Calculations on Mg2Ge3 (Pnnm) with TPSS yield an E_f of 0.0 eV atom⁻¹.